Computed values

Crystal & Symmetry & Case & measured & Functional & Result \\
\hline
W2MoSiC4 & P3m1 & -3% biaxial strain in the (0001) plane & - & r²SCAN+rVV10 & density of states within about 0.4 eV of the Fermi level 0.454 states/eV per atom \\
ordered PbTe0.5S0.5 & No. 123 & - & - & hybrid DFT (HSE06) & calculated band gap 0.5 eV \\
wurtzite magnesium sulfide & - & - & MgS (Fm-3m): formation enthalpy = -347 kJ/mol (298 K) & DFT (PBEsol) & formation energy -1.4 eV per atom \\
WAlO4 & Cmmm & - & - & DFT (LDA) & density of states within about 0.2 eV of the Fermi level 0.218 states/eV per atom \\